Simulation summary

Zn2SeS (P-4m2) by DFT-PBE => theoretical energy gap 1.47 eV